DFT results

Task: estimate the PET-OMat-S (machine-learned potential) result for NbVIr2 in P4/mmm.
Answer: incompressibility 255 GPa

Q: What does PBEsol give for Ca2CN2I2 in C2/m?
A: The incompressibility is 16 GPa.

Q: What does PBEsol give for SrBO3 in P1?
A: The incompressibility is 56 GPa.

Q: What does PET-OMat-S (machine-learned potential) give for MgPbAsP in I212121?
A: The incompressibility is 42 GPa.

Task: estimate the PET-OMat-S (machine-learned potential) result for Hf3NbCN3 in P3m1.
Answer: incompressibility 245 GPa

Task: estimate the PBEsol result for NaScSTe in Cc (remark: doubtful: it relaxed to a cell whose proportions differ from the given one's by over 8%).
Answer: incompressibility 30 GPa

Task: estimate the PET-MAD-S 1.6 (machine-learned potential) result for CdInAsS in R3m.
Answer: incompressibility 56 GPa

Q: What does PET-OMAD-S (machine-learned potential) give for Ga7P3Bi2Sb2 in R3m?
A: The incompressibility is 54 GPa.

Q: What does PET-OMat-S (machine-learned potential) give for ordered Mo0.5W0.5Fe3Si2 in I4/mmm?
A: The incompressibility is 244 GPa.

Q: What does optB88-vdW give for Au2SnSb in R-3m?
A: The incompressibility is 68 GPa.

Task: estimate the PBEsol result for PdAuSn in I4mm.
Answer: incompressibility 134 GPa

Task: estimate the PBEsol result for ordered BeGeP1.5Sb0.5 in C2.
Answer: incompressibility 80 GPa

Q: What does PBEsol give for YPt2Al in P63/mmc?
A: The incompressibility is 142 GPa.

Q: What does PET-OMAD-S (machine-learned potential) give for Zr4Pt4PbGeSn2 in Cm?
A: The incompressibility is 136 GPa.

Task: estimate the MACE-MPA-0 (machine-learned potential) result for Hf2Sn in I4/mcm.
Answer: incompressibility 116 GPa

Task: estimate the PET-OMat-S (machine-learned potential) result for TaNi in Cmcm.
Answer: incompressibility 197 GPa

Q: What does PBEsol give for CuAgIn2S4 in I-4?
A: The incompressibility is 69 GPa.

Q: What does PBEsol give for SrCa5O6 in C2/m?
A: The incompressibility is 111 GPa.

Q: What does PET-OMat-S (machine-learned potential) give for TiHf2Ga in P4/mmm?
A: The incompressibility is 106 GPa.

Task: estimate the SevenNet-0 (machine-learned potential) result for Au2CdGeS3Se in Cm.
Answer: incompressibility 20 GPa

Task: estimate the rVV10 result for ZrSn3TeSe7 in Pm.
Answer: incompressibility 32 GPa

Task: estimate the r²SCAN result for PbSi7 in Cmm2.
Answer: incompressibility 75 GPa

Q: What does PET-OMat-S (machine-learned potential) give for ordered Y2In0.5Al0.5 in P-6m2?
A: The incompressibility is 53 GPa.

Q: What does PBEsol give for ordered In0.4Ga0.4Al0.2As in I-4m2?
A: The incompressibility is 64 GPa.